Calculated properties

When the (100) facet of SnPtO₄ in Cmmm (16.3 Å thick layer) is calculated with rSCAN (remark: doubtful: it includes the strain energy of another functional's geometry), the surface energy γ is 1.74 J/m^2.